Relaxed structures from a DFT study of OH adsorbed on Rh(211) precovered with 2.8 CH2CHCH2 per nm²

They can include metastable forms and reference structures, such as a clean host or a free molecule. Learned potentials proposed many of the starting structures, and made any amorphous part.

A slab (C9H16ORh72), relaxed in rev-vdW-DF2 with the first 36 atoms held:
98
Lattice="10.4379 0 0 -2.0876 10.227 0 0 0 25" pbc="T T F"
Rh 9.394 0.852 6
Rh 7.307 2.557 6
Rh 5.219 4.261 6
Rh 3.131 5.966 6
Rh 1.044 7.67 6
Rh -1.044 9.375 6
Rh 3.479 0 6.778
Rh 1.392 1.704 6.778
Rh -0.696 3.409 6.778
Rh 7.654 5.114 6.778
Rh 5.567 6.818 6.778
Rh 3.479 8.523 6.778
Rh 5.915 0.852 7.556
Rh 3.827 2.557 7.556
Rh 1.74 4.261 7.556
Rh -0.348 5.966 7.556
Rh 8.002 7.67 7.556
Rh 5.915 9.375 7.556
Rh 0 0 8.334
Rh 8.35 1.704 8.334
Rh 6.263 3.409 8.334
Rh 4.175 5.114 8.334
Rh 2.088 6.818 8.334
Rh 0 8.523 8.334
Rh 2.436 0.852 9.112
Rh 0.348 2.557 9.112
Rh 8.698 4.261 9.112
Rh 6.611 5.966 9.112
Rh 4.523 7.67 9.112
Rh 2.436 9.375 9.112
Rh 6.959 0 9.89
Rh 4.871 1.704 9.89
Rh 2.783 3.409 9.89
Rh 0.696 5.114 9.89
Rh -1.392 6.818 9.89
Rh 6.959 8.523 9.89
Rh 9.393 0.851 10.635
Rh 7.299 2.552 10.643
Rh 5.205 4.249 10.655
Rh 3.118 5.954 10.655
Rh 1.033 7.658 10.656
Rh -1.049 9.358 10.655
Rh 1.383 1.684 11.409
Rh 9.731 3.397 11.401
Rh 7.633 5.107 11.403
Rh 5.53 6.811 11.441
Rh 3.462 8.502 11.437
Rh 1.394 10.203 11.422
Rh 5.912 0.844 12.224
Rh 3.844 2.552 12.193
Rh 1.746 4.266 12.219
Rh -0.359 5.982 12.194
Rh 8 7.673 12.222
Rh 5.91 9.371 12.171
Rh 0.004 0.005 13.013
Rh 8.354 1.715 13.008
Rh 6.273 3.413 13.025
Rh 4.167 5.09 13.014
Rh 2.064 6.797 12.997
Rh 0.002 8.529 13.024
Rh 2.421 0.834 13.689
Rh 0.333 2.55 13.703
Rh 8.682 4.238 13.683
Rh 6.591 5.96 13.688
Rh 4.489 7.618 13.847
Rh 2.422 9.354 13.785
Rh 7.03 0.077 14.436
Rh 6.974 8.529 14.439
Rh 4.888 1.691 14.485
Rh 2.739 3.333 14.465
Rh 0.617 5.077 14.475
Rh 8.983 6.761 14.502
H 3.312 6.118 15.716
C 4.073 6.896 15.821
H 1.529 7.886 15.756
C 2.279 8.681 15.787
H 9.078 0.32 15.988
C 3.642 8.236 15.982
O 6.338 9.818 15.956
H 5.007 6.585 16.299
H 1.977 9.549 16.382
C 5.421 2.16 16.48
H 5.991 3.096 16.475
C 3.226 3.442 16.501
C 0.35 5.474 16.525
H 4.339 8.933 16.459
C 4.002 2.224 16.557
C 8.432 6.435 16.553
C -0.596 6.58 16.551
H 3.792 4.366 16.67
H 7.995 5.436 16.662
H 3.46 1.318 16.85
H -0.195 7.579 16.755
H 5.935 1.312 16.941
H -0.043 4.517 16.899
H 1.346 5.71 16.924
H 7.816 7.256 16.93
H 2.263 3.414 17.023

A slab (C9H16ORh72), relaxed in rev-vdW-DF2 with the first 36 atoms held:
98
Lattice="10.4379 0 0 -2.0876 10.227 0 0 0 25" pbc="T T F"
Rh 9.394 0.852 6
Rh 7.307 2.557 6
Rh 5.219 4.261 6
Rh 3.131 5.966 6
Rh 1.044 7.67 6
Rh -1.044 9.375 6
Rh 3.479 0 6.778
Rh 1.392 1.704 6.778
Rh -0.696 3.409 6.778
Rh 7.654 5.114 6.778
Rh 5.567 6.818 6.778
Rh 3.479 8.523 6.778
Rh 5.915 0.852 7.556
Rh 3.827 2.557 7.556
Rh 1.74 4.261 7.556
Rh -0.348 5.966 7.556
Rh 8.002 7.67 7.556
Rh 5.915 9.375 7.556
Rh 0 0 8.334
Rh 8.35 1.704 8.334
Rh 6.263 3.409 8.334
Rh 4.175 5.114 8.334
Rh 2.088 6.818 8.334
Rh 0 8.523 8.334
Rh 2.436 0.852 9.112
Rh 0.348 2.557 9.112
Rh 8.698 4.261 9.112
Rh 6.611 5.966 9.112
Rh 4.523 7.67 9.112
Rh 2.436 9.375 9.112
Rh 6.959 0 9.89
Rh 4.871 1.704 9.89
Rh 2.783 3.409 9.89
Rh 0.696 5.114 9.89
Rh -1.392 6.818 9.89
Rh 6.959 8.523 9.89
Rh 9.392 0.848 10.638
Rh 7.297 2.551 10.644
Rh 5.206 4.249 10.653
Rh 3.118 5.952 10.656
Rh 1.034 7.657 10.659
Rh -1.048 9.358 10.657
Rh 1.383 1.684 11.409
Rh 9.73 3.396 11.402
Rh 7.634 5.109 11.402
Rh 5.531 6.809 11.438
Rh 3.464 8.503 11.437
Rh 1.393 10.205 11.421
Rh 5.91 0.845 12.223
Rh 3.844 2.553 12.192
Rh 1.743 4.266 12.223
Rh -0.357 5.983 12.197
Rh 8.002 7.674 12.223
Rh 5.904 9.368 12.173
Rh 0.005 0.001 13.015
Rh 8.358 1.716 13.008
Rh 6.277 3.415 13.019
Rh 4.168 5.088 13.02
Rh 2.062 6.801 12.987
Rh 0.013 8.531 13.033
Rh 2.425 0.833 13.69
Rh 0.336 2.542 13.701
Rh 8.68 4.244 13.682
Rh 6.595 5.956 13.685
Rh 2.449 9.37 13.8
Rh 4.493 7.604 13.88
Rh 7.006 0.062 14.437
Rh 6.98 8.549 14.436
Rh 4.901 1.716 14.487
Rh 2.735 3.33 14.464
Rh 0.609 5.06 14.477
Rh 8.985 6.776 14.5
H 2.551 6.566 15.563
C 3.192 7.444 15.717
C 2.515 8.73 15.822
H 9.003 0.344 16.016
C 4.559 7.218 16.006
O 6.286 9.823 15.963
H 1.446 8.681 16.065
H 4.893 6.191 16.181
C 5.49 2.316 16.433
H 5.997 3.286 16.363
H 3.051 9.478 16.424
C 3.216 3.453 16.496
C 0.271 5.296 16.542
H 5.133 7.991 16.523
C 4.074 2.289 16.56
C -0.542 6.498 16.55
C 8.477 6.52 16.562
H 3.708 4.423 16.652
H 7.932 5.58 16.697
H -0.022 7.443 16.738
H 3.607 1.356 16.893
H 6.081 1.522 16.897
H -0.245 4.375 16.851
H 7.968 7.409 16.945
H 2.26 3.358 17.024
H 1.261 5.405 17.001

A slab (C9H16ORh72), relaxed in rev-vdW-DF2 with the first 36 atoms held:
98
Lattice="10.4379 0 0 -2.0876 10.227 0 0 0 25" pbc="T T F"
Rh 9.394 0.852 6
Rh 7.307 2.557 6
Rh 5.219 4.261 6
Rh 3.131 5.966 6
Rh 1.044 7.67 6
Rh -1.044 9.375 6
Rh 3.479 0 6.778
Rh 1.392 1.704 6.778
Rh -0.696 3.409 6.778
Rh 7.654 5.114 6.778
Rh 5.567 6.818 6.778
Rh 3.479 8.523 6.778
Rh 5.915 0.852 7.556
Rh 3.827 2.557 7.556
Rh 1.74 4.261 7.556
Rh -0.348 5.966 7.556
Rh 8.002 7.67 7.556
Rh 5.915 9.375 7.556
Rh 0 0 8.334
Rh 8.35 1.704 8.334
Rh 6.263 3.409 8.334
Rh 4.175 5.114 8.334
Rh 2.088 6.818 8.334
Rh 0 8.523 8.334
Rh 2.436 0.852 9.112
Rh 0.348 2.557 9.112
Rh 8.698 4.261 9.112
Rh 6.611 5.966 9.112
Rh 4.523 7.67 9.112
Rh 2.436 9.375 9.112
Rh 6.959 0 9.89
Rh 4.871 1.704 9.89
Rh 2.783 3.409 9.89
Rh 0.696 5.114 9.89
Rh -1.392 6.818 9.89
Rh 6.959 8.523 9.89
Rh 9.393 0.851 10.635
Rh 7.299 2.552 10.644
Rh 5.205 4.249 10.655
Rh 3.118 5.954 10.655
Rh 1.033 7.658 10.656
Rh -1.049 9.358 10.655
Rh 1.383 1.683 11.409
Rh 9.731 3.397 11.402
Rh 7.633 5.107 11.403
Rh 5.53 6.81 11.441
Rh 3.463 8.502 11.437
Rh 1.394 10.203 11.421
Rh 5.911 0.843 12.224
Rh 3.844 2.552 12.193
Rh 1.746 4.266 12.219
Rh -0.359 5.982 12.194
Rh 8 7.673 12.221
Rh 5.909 9.37 12.171
Rh 0.004 0.004 13.012
Rh 8.354 1.715 13.008
Rh 6.273 3.413 13.025
Rh 4.167 5.089 13.012
Rh 2.064 6.797 12.997
Rh 0.003 8.529 13.025
Rh 2.421 0.833 13.689
Rh 0.333 2.55 13.702
Rh 8.682 4.239 13.683
Rh 6.592 5.96 13.688
Rh 2.425 9.352 13.787
Rh 4.487 7.616 13.854
Rh 7.029 0.076 14.435
Rh 6.974 8.529 14.439
Rh 4.888 1.692 14.487
Rh 2.737 3.329 14.465
Rh 0.616 5.077 14.476
Rh 8.984 6.763 14.501
H 3.304 6.082 15.698
C 4.077 6.846 15.814
H 1.553 7.883 15.761
C 2.316 8.665 15.786
H 9.076 0.322 15.988
C 3.674 8.193 15.978
O 6.336 9.819 15.955
H 5.008 6.512 16.283
H 2.034 9.534 16.39
C 5.418 2.16 16.483
H 5.973 3.105 16.482
C 3.201 3.405 16.508
C 0.35 5.471 16.526
C -0.588 6.584 16.549
H 4.382 8.873 16.462
C 3.998 2.199 16.558
C 8.439 6.45 16.556
H 3.748 4.337 16.698
H 7.996 5.455 16.672
H -0.178 7.58 16.747
H 3.471 1.283 16.843
H 5.948 1.318 16.938
H -0.052 4.516 16.901
H 1.347 5.697 16.925
H 7.831 7.277 16.932
H 2.233 3.352 17.019

A slab (C9H16ORh72), relaxed in rev-vdW-DF2 with the first 36 atoms held:
98
Lattice="10.4379 0 0 -2.0876 10.227 0 0 0 25" pbc="T T F"
Rh 9.394 0.852 6
Rh 7.307 2.557 6
Rh 5.219 4.261 6
Rh 3.131 5.966 6
Rh 1.044 7.67 6
Rh -1.044 9.375 6
Rh 3.479 0 6.778
Rh 1.392 1.704 6.778
Rh -0.696 3.409 6.778
Rh 7.654 5.114 6.778
Rh 5.567 6.818 6.778
Rh 3.479 8.523 6.778
Rh 5.915 0.852 7.556
Rh 3.827 2.557 7.556
Rh 1.74 4.261 7.556
Rh -0.348 5.966 7.556
Rh 8.002 7.67 7.556
Rh 5.915 9.375 7.556
Rh 0 0 8.334
Rh 8.35 1.704 8.334
Rh 6.263 3.409 8.334
Rh 4.175 5.114 8.334
Rh 2.088 6.818 8.334
Rh 0 8.523 8.334
Rh 2.436 0.852 9.112
Rh 0.348 2.557 9.112
Rh 8.698 4.261 9.112
Rh 6.611 5.966 9.112
Rh 4.523 7.67 9.112
Rh 2.436 9.375 9.112
Rh 6.959 0 9.89
Rh 4.871 1.704 9.89
Rh 2.783 3.409 9.89
Rh 0.696 5.114 9.89
Rh -1.392 6.818 9.89
Rh 6.959 8.523 9.89
Rh 9.384 0.834 10.65
Rh 7.303 2.552 10.641
Rh 5.216 4.26 10.64
Rh 3.115 5.957 10.652
Rh 1.032 7.659 10.657
Rh -1.051 9.357 10.658
Rh 1.384 1.672 11.424
Rh 9.736 3.391 11.4
Rh 7.64 5.101 11.402
Rh 5.549 6.808 11.412
Rh 3.443 8.521 11.441
Rh 1.384 10.211 11.433
Rh 5.909 0.849 12.228
Rh 3.823 2.549 12.171
Rh 1.754 4.256 12.21
Rh -0.348 5.972 12.194
Rh 8.019 7.659 12.235
Rh 5.909 9.387 12.186
Rh 8.363 1.716 13.01
Rh 6.267 3.411 13.02
Rh 4.17 5.118 13.02
Rh 2.088 6.808 13.016
Rh -0.01 8.504 12.998
Rh 8.342 10.217 13.014
Rh 0.354 2.547 13.692
Rh 8.687 4.228 13.677
Rh 6.575 5.954 13.695
Rh 4.522 7.672 13.698
Rh 2.397 0.806 13.787
Rh 2.422 9.347 13.847
Rh 4.906 1.771 14.439
Rh 6.991 0.069 14.485
Rh 2.762 3.42 14.452
Rh 0.654 5.06 14.458
Rh 8.979 6.706 14.523
Rh 6.896 8.487 14.464
H 1.391 7.783 15.736
C 2.263 0.089 15.777
C 2.08 8.621 15.832
H -0.545 9.489 15.753
H 9.066 1.062 16.025
O 4.093 2.966 15.986
C 1.558 9.933 15.973
H 4.667 3.75 16.091
C 8.418 0.212 16.27
H 3.037 8.38 16.303
H 4.293 0.459 16.439
H 1.933 0.956 16.363
C 6.976 9.158 16.448
H 8.17 5.004 16.509
C 0.493 5.278 16.531
C 8.509 6.046 16.511
C 7.058 0.484 16.575
C -0.536 6.304 16.578
H 8.041 9.195 16.709
H 6.768 1.522 16.764
H 0.184 4.28 16.874
H 1.477 5.574 16.914
H -0.223 7.31 16.878
H 7.815 6.751 16.968
H 6.406 8.425 17.038
H 4.395 9.962 17.131
